Calculated properties

## TlAsTe2 (space group R3m)
r2SCAN results
remark: without LO-TO splitting
highest zone-center phonon frequency: 173 cm⁻¹

## Ba3Pd3Zn3GaSi2 (space group Cm)
r2SCAN results
formation energy: -0.52 eV per atom

## Sc2La4O9 (space group P-3m1), in the La4Y2O9 lattice
HSE06 results
computed smallest direct gap: 4.599 eV

## Ag2CdSnSTe3 (space group Cm), -2% uniaxial strain along [010]
r2SCAN results
lowest optical phonon at the zone centre (negative if imaginary): 27.54 cm⁻¹